When the vapor-phase oxidative addition (OA) step Rh(CH2CHCH2)(CO)2 + SiH4 → RhH(CH2CHCH2)(SiH3)(CO)2 is calculated with ωB97X-D3(BJ), the transition-state entropy at 298 K and 1 bar (relative to the separated reactants, singlet path) is -147.8 J/(mol K) and the zero-point contribution to the transition-state enthalpy (relative to the separated reactants, singlet path) is 6.8 kJ/mol.
When the gas-phase ligand exchange MoH2(EtCp)2 + AlH3 → MoH3(EtCp) + AlH2(EtCp) is calculated with ωB97X-D3(BJ), the transition-state entropy at 298 K and 1 bar (relative to the separated reactants, singlet path, step 2 of 2) is -172.6 J/(mol K) and the zero-point contribution to the transition-state enthalpy (relative to the separated reactants, singlet path, step 2 of 2) is 10.1 kJ/mol.